{"formula": "otherwise H-covered Si(110)", "case": "band of the Si-H stretch of SiH bonded to three Si (4 modes per cell) at the reacting site after the step GeCl4(g) → GeCl3* + Cl* (at two bonded surface atoms (bare Si and bare Si)), 1.3 nm² cell", "xc": "r2SCAN+rVV10", "remark": "not checked against measurements; the product may have lower forms", "out-of-plane IR intensity per cell [km/mol]": 13}
{"formula": "Q³ α-cristobalite SiO2(101) surface (4.9 SiOH nm⁻²)", "case": "band of the O-H stretch of weakly hydrogen-bonded OH bonded to Si (the 3rd highest in wavenumber of 3 such; one mode per cell) at the reacting site after the step Zr-O-H* + HfCl4 → Zr-O-HfCl3* + HCl (earlier: ZrCl4 binds at O-H and loses Cl as HCl, then H2O replaces the grafted group's Cl with OH, releasing HCl (three times)), slab model with a cell area of 1.6 nm²", "xc": "PBEsol", "remark": "not checked against measurements; the product may have lower forms", "out-of-plane IR intensity per cell [km/mol]": 340}
{"formula": "amorphous InGaZnO4 surface carrying 6.9 × 10¹⁴ OH/cm²", "case": "band of the bend of OH bonded to two Zn (mixed with the W-F stretch of F bonded to W; the lower in wavenumber of 2 such; one mode per cell) at the reacting site before the step O-H* + O-WF5* → (O)2WF4* + HF (earlier: WF6 binds at O-H and loses F as HF), slab model with a cell area of 1.2 nm²", "xc": "r2SCAN+rVV10", "remark": "not checked against measurements; one small patch, and a learned potential made the glass", "out-of-plane IR intensity per cell [km/mol]": 24}
{"formula": "Mo(110) with no preadsorbed species", "case": "band of the umbrella of CH3 bonded to three Mo (mixed with the antisymmetric deformation of CH3 bonded to three Mo; one mode per cell) at the reacting site before the step Me* → CH2* + H* (earlier: Me is adsorbed alone), slab model with a cell area of 1.1 nm²", "xc": "rev-vdW-DF2", "remark": "not checked against measurements", "out-of-plane IR intensity per cell [km/mol]": 15}
{"formula": "(10-10) surface of GaN with one NH2 group bonded to each outermost gallium and one hydrogen atom to each outermost nitrogen", "case": "band of the wag of NH2 bonded to Ga (4 modes per cell) at the reacting site before the step N-H* + HfCl4 → N-HfCl3* + HCl, slab model with a cell area of 1.0 nm²", "xc": "rev-vdW-DF2", "remark": "not checked against measurements", "out-of-plane IR intensity per cell [km/mol]": 18}
{"formula": "HfO2(-111) (monoclinic, hydroxylated, terminal OH 2.3/nm², bridging OH 2.3/nm²)", "case": "band of the bend of OH bonded to Hf (one mode per cell) at the reacting site before the step OH* + MeSO3H → O3SMe* + H2O, slab model with a cell area of 1.3 nm²", "xc": "r2SCAN+rVV10", "remark": "not checked against measurements", "out-of-plane IR intensity per cell [km/mol]": 26}
{"formula": "AlN(10-10), clean surface", "case": "band of the rock of CH3 bonded to N (mixed with the antisymmetric N-C stretch of CH3 bonded to N; the lower in wavenumber of 2 such; 12 modes per cell) at the reacting site after the step Hf(NMe2)4 → Hf(NMe2)3* + NMe2*, slab model with a cell area of 0.9 nm²", "xc": "HSE06-D3(BJ)", "remark": "not checked against measurements; this method's intensities are noisy here, and weak ones by twofold or more; the product may have lower forms", "out-of-plane IR intensity per cell [km/mol]": 4.3}
{"formula": "Al(111) with no preadsorbed species", "case": "band of the antisymmetric deformation of CH3 bonded to N (4 modes per cell) at the reacting site after the step SiMe3* → SiMe2* + Me* (earlier: SiMe3(NMe2) dissociates at its bond to NMe2), slab model with a cell area of 1.1 nm²", "xc": "rev-vdW-DF2", "remark": "not checked against measurements; the product may have lower forms", "out-of-plane IR intensity per cell [km/mol]": 7.3}
{"formula": "hydroxylated α-Al2O3(0001), with 15.3 bridging OH per nm²", "case": "band of the bend of CH bonded to two C and Ru (mixed with the C-C stretch of CH bonded to two C and Ru; the highest in wavenumber of 5 such; 2 modes per cell) at the reacting site after the step O-H* + RuCp2 → O-Ru(C5H5)* + CpH, 1.4 nm² cell", "xc": "r2SCAN+rVV10", "remark": "not checked against measurements; the product may have lower forms", "out-of-plane IR intensity per cell [km/mol]": 0.1}
{"formula": "W(110) with no preadsorbed species", "case": "band of the symmetric W-C stretch of C bonded to O, Ru and three W (mixed with the Ru-C stretch of C bonded to O, Ru and three W; one mode per cell) at the reacting site after the step Ru(dmbd)(CO)3 → Ru(dmbd)(CO)2* + CO* (dmbd = 2,3-dimethylbutadiene), slab model with a cell area of 1.1 nm²", "xc": "r2SCAN+rVV10", "remark": "not checked against measurements; the product may have lower forms", "out-of-plane IR intensity per cell [km/mol]": 8.2}
{"formula": "In0.5Ga0.5P(001)(2×2)-H", "case": "band of the rock of CH3 bonded to Zn (2 modes per cell) at the reacting site after the step Zn(CH3)2(g) + H* → ZnCH3* + CH4(g) (at a surface P atom; with one H on each dimer), slab model with a cell area of 1.3 nm²", "xc": "PBEsol", "remark": "not checked against measurements; the product may have lower forms", "out-of-plane IR intensity per cell [km/mol]": 4.8}
{"formula": "Ir(111) with a (2×2) O adlayer at quarter-monolayer coverage in fcc hollows", "case": "band of the bend of CH bonded to two C and Ir (mixed with the C-C stretch of CH bonded to two C and Ir; the 5th highest in wavenumber of 6 such; 4 modes per cell) at the reacting site after the step RuCp2 → Ru(C5H5)* + C5H5*, slab model with a cell area of 1.0 nm²", "xc": "PBEsol", "remark": "not checked against measurements; the product may have lower forms", "out-of-plane IR intensity per cell [km/mol]": 0.1}
{"formula": "Si0.5Ge0.5(100), with OH on each dimer's Si and H on its Ge, on alternate sides of the row", "case": "band of the bend of OH bonded to Si (mixed with the Si-O stretch of OH bonded to Si; motion of the slab's own bonds; one mode per cell) at the reacting site before the step O-H* + Hf(NMe2)4 → O-Hf(NMe2)3* + HNMe2, 1.2 nm² cell", "xc": "PBEsol", "remark": "not checked against measurements; one random arrangement of the alloy; rough, from few k-points", "integrated IR absorption intensity per cell, summed over both in-plane polarisations [km/mol]": 160}
{"formula": "otherwise H-terminated Ge(001)(2×1) capped by a single Si layer", "case": "band of the antisymmetric stretch of H bonded to two Si (one mode per cell) at the reacting site after the step Cl* + H* → HCl(g) (with both atoms from the first of two neighbouring top atoms that aren't dimerised (SiH-Cl and SiH-H); each site atom also has an outer H), slab model with a cell area of 2.6 nm²", "xc": "PBEsol", "remark": "not checked against measurements; the product may have lower forms", "out-of-plane IR intensity per cell [km/mol]": 2.1}
{"formula": "bare Ni(111)", "case": "band of the symmetric Mo-O stretch of O bonded to Mo and Ni (one mode per cell) at the reacting site after the step MoO2Cl2 → MoO2Cl* + Cl*, 0.8 nm² cell", "xc": "PBEsol", "remark": "not checked against measurements; the product may have lower forms", "out-of-plane IR intensity per cell [km/mol]": 0.9}
{"formula": "clean Si0.25Ge0.75(001)-2×1", "case": "band of the rock of AsH2 bonded to Si (one mode per cell) at the reacting site after the step AsH3(g) → AsH2* + H* (at the two atoms of one dimer (bare Si and bare Si)), 2.5 nm² cell", "xc": "r2SCAN+rVV10", "remark": "not checked against measurements; the product may have lower forms", "out-of-plane IR intensity per cell [km/mol]": 1.7}